Calculated properties

| Compound | Space group | System | Theory | Remark | Result |
|---|---|---|---|---|---|
| Ga3PAsSb | P3m1 | Te substituting for Sb, 1 in 4 | DFT (PBEsol) | - | lattice parameter along the a axis 4.080 Å; c 9.976 Å; average distance from the impurity site to the 4 nearest atoms 2.690 Å; ΔV/V (per-atom volumes) 1.199 % |
| monoclinic BAl3N4 | Cm, monoclinic | - | DFT (PBE) | - | average electron effective mass 0.38 m₀ |
| hexagonal ordered Ge1.5Si1.5N4 | P-6, hexagonal | neutral Ge_Si center, 28-atom host supercell | HSE06@PBE | - | calculated largest energy gap near the Fermi level 4.729 eV; calculated ε(lowest unoccupied) − ε(highest occupied) 4.729 eV |
| rutile VO2 | P42/mnm | (100) surface, 9.1 Å film | DFT (LDA) | - | N(E) within ~0.2 eV of EF 0.472 states/eV per atom; spin polarization around the Fermi energy 65.31 %; largest local magnetic moment (spin contribution) 1.288 Bohr magnetons |
| Sr2CN2Cl2 | C2/m | (010) surface, 10.6 Å film | revPBE+D3(BJ) | - | calculated lowest direct bandgap 3.259 eV |
| trigonal In2GaAs2Sb | P3m1, trigonal | neutral Vac_Sb center, 24-atom cell, μi = μi(pure element) | DFT (PBEsol) | doubtful: it includes the strain energy of another functional's geometry | formation energy 1.9 eV |
| fluorite-type Al2Cu (110) | - | 12.2-Å-thick slab | DFT (PBEsol) | doubtful | N(E) within ~0.2 eV of EF 0.343 states/eV per atom |
| orthorhombic ordered NbW0.5Mo0.5S4 | Pmm2, orthorhombic | - | r²SCAN+D3(BJ) | - | lattice parameter along the a axis 3.259 Å; length of lattice vector b 12.18 Å; c 5.650 Å |
| tungsten(IV) oxide | - | P_O center in a sheet, with 4.17% phosphorus | DFT (r2SCAN) | doubtful: the moment doesn't fit the electron count, so bands are partly filled on this k-mesh | calculated largest energy gap near the Fermi level 1.279 eV; calculated ε(lowest unoccupied) − ε(highest occupied) 0.000 eV |
| rhombohedral Sn3PbC2Ge2 | R3m, rhombohedral | - | DFT (PBEsol) | - | calculated band-gap energy 0.0 eV |
| rhombohedral ordered Sn0.2Ge0.8Se0.2Te0.8 (11-20) | R3m, rhombohedral | 4.2-Å-thick slab | HSE03 | - | ionization energy 5.1 eV |
| SnGe3Te4 | Pm-3m | - | DFT (PBEsol) | doubtful: the cell and its end members may not have kept one structure | enthalpy of mixing ΔH_mix from the Fm-3m end members SnTe and GeTe 27.95 meV atom⁻¹ |
| hexagonal Mo3InTe3 (0001) | P6_3/m, hexagonal | 9.2-Å-thick slab | PET-OMAD-S (machine-learned potential) | - | γ_surf 0.9 J/m^2 |
| InGaCuO4 | R3m | - | DFT (PBE) | doubtful | N(E) within ~0.4 eV of EF 0.260 states/eV per atom; spin polarization around the Fermi energy -65.22 % |
| LuF3 | P-3m1 | (11-20) surface, 3.9 Å film | DFT (PBE) | doubtful | ionization energy 8.9 eV |
| β-strontium disilicide (100) | I4_1/amd, tetragonal | 6.6-Å-thick slab | optB88-vdW | - | workfunction 3.7 eV |